DFT results

Formula	System	Functional	Quadrupole coupling eQVzz/h of ²⁷Al [MHz]	Net spin on the atom (in its Voronoi cell) [electrons]
wurtzite AlN	complex formed by a titanium substitutional on aluminum and a silicon substitutional on aluminum, charge 0, spin 1, about C1 symmetry, nucleus: Al with 4 N at 1.83 to 1.91 Å, 3.14 Å from the atom with the most spin	DD-PBE0 on HSE06 geometries	-4.07	0.006